Q: What does optB86b-vdW give for trigonal magnesium aluminum sulfide Mg2Al2S5 (space group No. 164)?
A: The crystallographic density D_x is 2.43 g/cm³ and the signed distance to the hull of all other phases (positive above) is 35 meV atom⁻¹.

Task: estimate the DFT-r2SCAN result for cubic calcium iron antimonide Ca3FeSb (space group No. 221).
Answer: crystallographic density D_x 3.32 g/cm³, signed distance to the hull of all other phases (positive above) 700 meV atom⁻¹, cohesive energy 2.63 eV/atom and D(E_F) 0.52 per eV per atom

Task: estimate the DFT-r2SCAN result for orthorhombic yttrium tantalum niobium oxide YTaNb2O6 (space group No. 63).
Answer: crystallographic density D_x 7.19 g/cm³, signed distance to the hull of all other phases (positive above) 36 meV atom⁻¹ and cohesive energy 7.19 eV/atom

Task: estimate the r2SCAN+rVV10 result for In4GaN5 (space group P42/mnm).
Answer: crystallographic density D_x 6.55 g/cm³, signed distance to the hull of all other phases (positive above) 72 meV atom⁻¹ and cohesive energy 3.95 eV/atom

Q: What does r2SCAN+U give for monoclinic RhVO4 (rhodium vanadate) (space group No. 8) (without spin polarization)?
A: The crystallographic density D_x is 5.94 g/cm³.

Task: estimate the r2SCAN+rVV10 result for TaV2Te6 (space group C2/m).
Answer: crystallographic density D_x 7.17 g/cm³, signed distance to the hull of all other phases (positive above) 51 meV atom⁻¹, cohesive energy 4.11 eV/atom and D(E_F) 0.33 per eV per atom

Q: What does DFT-r2SCAN give for hexagonal potassium chromium sulfide KCr3S3 (space group No. 176)?
A: The crystallographic density D_x is 3.33 g/cm³, the signed distance to the hull of all other phases (positive above) is 9 meV atom⁻¹ and the cohesive energy is 3.86 eV/atom.

Task: estimate the r2SCAN+rVV10 result for tetragonal tantalum cobalt indium antimonide Ta2Co2InSb (space group No. 115).
Answer: crystallographic density D_x 11.60 g/cm³, signed distance to the hull of all other phases (positive above) 14 meV atom⁻¹ and cohesive energy 5.56 eV/atom

Q: What does r2SCAN+rVV10 give for Sc2SnSe4 (space group Pnma)?
A: The crystallographic density D_x is 4.97 g/cm³, the signed distance to the hull of all other phases (positive above) is 25 meV atom⁻¹ and the cohesive energy is 4.77 eV/atom.

Task: estimate the DFT-r2SCAN result for trigonal CaSiTeO6 (space group No. 149).
Answer: crystallographic density D_x 4.55 g/cm³, signed distance to the hull of all other phases (positive above) 10 meV atom⁻¹ and cohesive energy 5.20 eV/atom

Q: What does DFT-r2SCAN give for tetragonal intermetallic Pa2Ir2Sn (space group No. 127)?
A: The crystallographic density D_x is 15.01 g/cm³, the signed distance to the hull of all other phases (positive above) is -70 meV atom⁻¹, the cohesive energy is 6.97 eV/atom and the D(E_F) is 0.616 per eV per atom.

Q: What does DFT-r2SCAN give for cubic barium metaplumbate?
A: The crystallographic density D_x is 8.23 g/cm³, the signed distance to the hull of all other phases (positive above) is 20 meV atom⁻¹, the cohesive energy is 4.54 eV/atom and the D(E_F) is 0.10 per eV per atom.
Experiment gives it a density of 8.3 g/cm³ (perovskite).

Task: estimate the DFT-r2SCAN result for orthorhombic titanium molybdenum silicide TiMoSi4 (space group No. 65).
Answer: crystallographic density D_x 5.19 g/cm³, cohesive energy 5.23 eV/atom and D(E_F) 0.362 per eV per atom

Q: What does DFT-r2SCAN give for orthorhombic magnesium gallium aluminum oxide Mg2GaAlO5 (space group No. 46)?
A: The crystallographic density D_x is 4.21 g/cm³, the signed distance to the hull of all other phases (positive above) is 138 meV atom⁻¹ and the cohesive energy is 5.40 eV/atom.

Q: What does r2SCAN+rVV10 give for half-Heusler LiGaSn (space group No. 216)?
A: The crystallographic density D_x is 5.05 g/cm³, the cohesive energy is 2.95 eV/atom and the D(E_F) is 0.026 per eV per atom.

Task: estimate the DFT-r2SCAN result for wolframite-type manganese molybdate (space group No. 13).
Answer: crystallographic density D_x 5.32 g/cm³, signed distance to the hull of all other phases (positive above) -58 meV atom⁻¹ and cohesive energy 5.53 eV/atom
As measured, MnMoO4 (α, C2/m) has a density of 4.05 g/cm³ (297 K, pycnometry).

Task: estimate the r2SCAN+rVV10 result for tetragonal intermetallic Zr2Nb4In (space group No. 139).
Answer: crystallographic density D_x 8.05 g/cm³, signed distance to the hull of all other phases (positive above) 45 meV atom⁻¹, cohesive energy 6.07 eV/atom and D(E_F) 1.13 per eV per atom

Q: What does DFT-r2SCAN give for In8GaPb2 (space group C2/m)?
A: The crystallographic density D_x is 7.91 g/cm³, the cohesive energy is 2.49 eV/atom and the D(E_F) is 0.45 per eV per atom.

Task: estimate the DFT-r2SCAN result for tetragonal intermetallic La2Zn3Al5 (space group No. 99) (without spin polarization).
Answer: crystallographic density D_x 5.05 g/cm³, cohesive energy 3.52 eV/atom and D(E_F) 0.242 per eV per atom

Q: What does r2SCAN+rVV10 give for antifluorite lithium telluride?
A: The crystallographic density D_x is 3.45 g/cm³, the signed distance to the hull of all other phases (positive above) is -243 meV atom⁻¹ and the cohesive energy is 3.09 eV/atom.
When it is measured, the density is 3.39 g/cm³ (fluorite, X-ray) and the cohesive energy is 2.97 eV per atom (heats of formation).

Q: What does r2SCAN+rVV10 give for orthorhombic rhodium iridium selenide RhIrSe3 (space group No. 29)?
A: The crystallographic density D_x is 9.72 g/cm³, the signed distance to the hull of all other phases (positive above) is 19 meV atom⁻¹ and the cohesive energy is 4.73 eV/atom.

Q: What does r2SCAN+U give for orthorhombic bismuth nickel oxide Bi4Ni2O9 (space group No. 33)?
A: The crystallographic density D_x is 9.18 g/cm³.

Q: What does DFT-r2SCAN give for hexagonal intermetallic ScCd2 (space group No. 180)?
A: The crystallographic density D_x is 6.79 g/cm³, the signed distance to the hull of all other phases (positive above) is 136 meV atom⁻¹, the cohesive energy is 2.20 eV/atom and the D(E_F) is 0.75 per eV per atom.

Task: estimate the r2SCAN+rVV10 result for chalcopyrite Ga0.5Al0.5N.
Answer: crystallographic density D_x 4.78 g/cm³, signed distance to the hull of all other phases (positive above) 14 meV atom⁻¹ and cohesive energy 5.27 eV/atom